Simulation summary

## 4H-SiC, point defect $\mathrm{H_{C}}$, 4H polytype, H displaced from the quasi-cubic C site, q = -1, defect density 1e20 cm^-3, without phonon-carrier scattering
r2SCAN + T-matrix and Boltzmann transport results
remark: this method missed its lab check on dopants that give free carriers; the defect's scattering is probably a little low; rough, as a distortion around the defect is nearly unstable
mean phonon-defect scattering rate from the force-constant change alone (2 THz): 23 ns⁻¹
mean phonon-defect scattering rate from the force-constant change alone (3 THz): 410 ns⁻¹
mean phonon-defect scattering rate from the force-constant change alone (4 THz): 88 ns⁻¹
mean phonon-defect scattering rate from the force-constant change alone (6 THz): 200 ns⁻¹
mean phonon-defect scattering rate from the force-constant change alone (8 THz): 120 ns⁻¹
mean phonon-defect scattering rate from the force-constant change alone (12 THz): 130 ns⁻¹